| formula | space group | theory | result |
|---|---|---|---|
| P3 S1 Se4 Y8 | R-3m, rhombohedral | DFT (r2SCAN) | band centre from the Fermi level (filled shells, S 3p) -5.44 eV |
| Ag2 Hf1 Na2 Te4 | C2/m, monoclinic | r2SCAN+rVV10 | band centre from the Fermi level (filled shells, Te 5p) -3.01 eV |
| Au2InGaSe4 | I-4 | r2SCAN+rVV10 | band centre from the Fermi level (filled shells, Ga 4s) -7.89 eV; electrons per atom (filled shells, Ga 4p) 1.7; electrons per atom (filled shells, Se 4p) 4.5; band centre from the Fermi level (filled shells, Se 4p) -3.75 eV |
| Ge1 Ta2 Te4 | P21/c, monoclinic | r2SCAN+rVV10 | band centre from the Fermi level (filled shells, Te 5s) -11.75 eV; electrons per atom (filled shells, Te 5p) 4.1; band centre from the Fermi level (filled shells, Te 5p) -3.53 eV |
| Ag5 Bi1 S5 | C2/m, monoclinic | DFT (r2SCAN) | band centre from the Fermi level (filled shells, S 3p) -3.24 eV |
| As2 Se3 Sn1 Y6 | C2/m, monoclinic | r2SCAN+rVV10 | band centre from the Fermi level (filled shells, As 4s) -11.38 eV; electrons per atom (filled shells, As 4p) 4.0; band centre from the Fermi level (filled shells, As 4p) -3.27 eV; electrons per atom (filled shells, Se 4p) 4.7; band centre from the Fermi level (filled shells, Se 4p) -4.82 eV |
| C1 Ge2 W2 Y2 | C2/m, monoclinic | DFT (r2SCAN) | band centre from the Fermi level (filled shells, Ge 4p) -3.51 eV; electrons per atom (filled shells, C 2p) 3.3; band centre from the Fermi level (filled shells, C 2p) -3.80 eV |
| Ge2 La6 P1 Te3 | C2/m, monoclinic | r2SCAN+rVV10 | band centre from the Fermi level (filled shells, Ge 4p) -1.21 eV; electrons per atom (filled shells, P 3p) 3.9; band centre from the Fermi level (filled shells, P 3p) -2.46 eV; electrons per atom (filled shells, Te 5s) 1.6; band centre from the Fermi level (filled shells, Te 5s) -11.66 eV; electrons per atom (filled shells, Te 5p) 4.4 |